First-principles data

bare β-Si3N4(0001), W atom (bonded to 4 N, and to 3 N of the surface) of intact adsorbed W(NtBu)2(NMe2)2, coverage 0.67 per nm² | r²SCAN+rVV10 (remark: the surface is metastable, as it has a lower form; partly dissociated, with a bond stretched by over 18%) | shortest W-N bond distance: 1.77 Å | largest bond length d(W–N): 2.41 Å | minimum W–N bond distance to the substrate: 2.34 Å | d_max(W–N) to the surface: 2.43 Å | vertical distance above the highest heavy atom of the adsorbate-free surface: 1.1 Å